| compound | symmetry | functional | theoretical density [g cm⁻³] | energy above the convex hull of competing phases [meV atom⁻¹] | cohesive energy [eV atom⁻¹] |
|---|---|---|---|---|---|
| MgCd2O3 | Cmcm | DFT (r2SCAN) | 5.92 | 93 | 3.79 |